amorphous phase of InGaZnO₄ (270 K/ps quench), Zn atom (bonded to 4 O at 1.88 to 2.17 Å), pristine, quenched model 1 by r2SCAN with semicore states (remark: such values missed their lab check; a learned potential made the glass; the sign means little, as η is near 1) -> electric quadrupole interaction constant C_Q(⁶⁷Zn) 40.6 MHz